With RPBE ΔSCF on r²SCAN+rVV10 geometries, we obtain for a surface Pd atom (bonded to H and 9 Pd, and to As of the adsorbate; 0.1 Å above the adsorbate-free surface's top heavy atom) beside reacted AsH3 (split into As (on Pd) and 3 × H (on Pd)) on bare Pd(111) slab (at a coverage of 0.95/nm²) (remark: its lab check passed, but had no case like this; other products may be lower) a Pd 3d5/2 binding energy (referenced to the Fermi level, calibrated to one measured line) of 335.86 eV and a Pd 3d5/2 CLS relative to the substrate component of 0.77 eV.